{"compound": "Cs2 Na1 Ni3 Rh1 Te6", "space_group": "R-3m", "system": "temperature: 300, bands: hse06, doping: 19", "method": "r2SCAN's bands fitted to HSE06's (with spin-orbit coupling)", "HSE06+SOC band gap of the bands used (negative for band overlap) [eV]": 1.04}